trigonal Te, (0001)-plane biaxial strain: +1.5% by PBEsol+D3 => lowest Γ-point phonon frequency excluding acoustic modes (imaginary reported as negative) 77.84 cm-1
NbV3O8 (space group Cmmm) by PET-OMat-S (machine-learned potential) => lowest Γ-point phonon frequency excluding acoustic modes (imaginary reported as negative) -84.93 cm-1
GaAlPSb (space group R3m, #160), (0001)-plane biaxial strain: -1% by GGA-PBE => lowest Γ-point phonon frequency excluding acoustic modes (imaginary reported as negative) 69.58 cm-1
Ge2ZrTiO6 (space group I4mm, #107) by MACE-MPA-0 (machine-learned potential) => lowest Γ-point phonon frequency excluding acoustic modes (imaginary reported as negative) -161.4 cm-1